Calculated properties

1. hydroxylated α-cristobalite SiO2(101) (single silanols, 4.9 OH/nm²), reaction Al-O-H* + Sn(NMe2)4 → Al-O-Sn(NMe2)3* + HNMe2 (next cycle's ligand exchange; following O-H* + AlMe3 → O-AlMe2* + CH4 and then O-AlMe2* + H2O → O-AlMe(OH)* + CH4 and then O-AlMe(OH)* + H2O → O-Al(OH)2* + CH4; the grafted Al is bonded to one O and one OH of the surface), cell area 1.63 nm²: HSE06-D3(BJ)//r2SCAN+rVV10 (remark: the starting surface has a lower form) slab ε_LUMO referenced to the vacuum level (after the step, any evolved gas removed) -1.68 eV
2. bond-breaking step MoO2Br2* → MoOBr2* + oxygen adatom on molybdenum (110) with a preadsorbed CO density of 10.7 nm⁻², supercell area of 1.12 nm²: harmonic transition-state theory on r2SCAN+rVV10//rev-vdW-DF2 (remark: the same calculation in rev-vdW-DF2 missed its lab check on clean surfaces' barriers; the saddle has no imaginary mode on a rigid slab; any barrier to entering the layer is left out; may be too fast, as any rise to the separated fragments isn't counted; further bonds break past the saddle) log10 of the reactive sticking coefficient at 300 °C, neglecting site blocking by the layer 0.0
3. bare (111) face of Cu2O, Cl atom (bonded to Cu of the surface) of reacted SiMe3Cl (split into C3H9Si (on Cu and O) and Cl (on Cu)), adsorption density 0.81 nm⁻²: PBEsol ΔSCF on r2SCAN+rVV10 geometries (remark: its lab check passed, but had no case like this; another termination may be more stable; the surface is metastable, as it has a lower form; includes a rearrangement of the slab; other products may be lower) binding energy E_b of the chlorine 2p3/2 level with respect to the vacuum level of the surface without adsorbates (calibrated to one measured line) 203.20 eV
4. bilayer of SnSSe (S-Sn-Se from the bottom) on GaSe sliding from AbbA BaC to AbbA CbA stacking, stacking order: bottom → top, anions: uppercase, in-plane lattices: strained to match: rev-vdW-DF2 (remark: not checked against measurements; sensitive to the choice of valence shells) interlayer binding energy (in AbbA CbA stacking) 17.00 meV/Å², sliding barrier out of AbbA CbA stacking 23.63 meV per unit cell, sliding barrier per area (out of AbbA CbA stacking) 1.919 meV/Å², E_b for sliding from AbbA BaC stacking 13.65 meV per unit cell, peak interlayer shear stress (out of AbbA CbA stacking) 421 MPa